Task: estimate the ωB97M-V/C-PCM//B3LYP-D4 result for the In(OH)₂(H₂O)-PH₂ + Cl₂ reaction in water (In–P bond oxidation, cluster model of InP) (stepwise oxidative pathway, 1 M etchant, 3 added explicit waters) (remark: this method missed its lab check; rough, as its top isn't a saddle; the metal has fewer neighbors than in many solids, so may react far more easily than its film; the metal may hold too few waters; ωB97M-V's barriers on metals are below measured ones).
Answer: activation free energy at 25 °C (largest rise from the reactants or any earlier minimum) 8.6 kJ/mol and log10 of the per-bond transition state theory rate in s⁻¹ at 25 °C in 1 M etchant 11.3

Task: estimate the r2SCAN-D4/SMD//B3LYP-D4 result for the aqueous cleavage of the Si-O bond of Si(CH3)3-OSi(OH)3 (a cluster model of a silylated oxide or low-k film) by HF (associative pathway, 3 additional explicit waters, etchant concentration 1 mol/L) (remark: this method missed its lab check).
Answer: activation free energy at 25 °C (largest rise from the reactants or any earlier minimum) 110.3 kJ/mol and log10 of the per-bond transition state theory rate in s⁻¹ at 25 °C in 1 M etchant -6.5

Task: estimate the r2SCAN-D4/SMD//B3LYP-D4 result for OH⁻-mediated Si–O bond scission in the SiO₂ model cluster Si(OH)₂F-OSi(OH)₃ in water (no further explicit waters, etchant at 1 mol/L, associative path) (remark: this method missed its lab check; with so few waters the separated reactants lie too high, so the etchant seems too reactive).
Answer: activation free energy at 25 °C (largest rise from the reactants or any earlier minimum) 36.5 kJ/mol and log10 of the per-bond transition state theory rate in s⁻¹ at 25 °C in 1 M etchant 6.4

Task: estimate the r2SCAN-D4/SMD//B3LYP-D4 result for the SiH₂(GeH₃)-GeH₃ + ClO⁻ reaction in aqueous solution (Si–Ge bond oxidation, SiGe cluster model) (stepwise oxidative pathway, 1 M etchant, 3 added explicit waters) (remark: this method missed its lab check; ωB97M-V's barriers for Ge and SiGe are far above those from measured etch rates).
Answer: activation free energy at 25 °C (largest rise from the reactants or any earlier minimum) 45.8 kJ/mol and log10 of the per-bond transition state theory rate in s⁻¹ at 25 °C in 1 M etchant 4.8